First-principles data

* MnPdF6 [Fm-3m]: r2SCAN+U E_compound − E_competing phases 36 meV atom⁻¹
* Ba2MgGe2O7 [P-421m]: r2SCAN calculated Eg (direct) 4.53 eV
* ordered Mg1.5Zn1.5As2 [P3m1, trigonal]: r2SCAN+rVV10 magnetic moment 0.00 Bohr magnetons per atom
* CoMnY2Si2 [P4/nmm, tetragonal]: r2SCAN volume per atom 18.3 Å^3/atom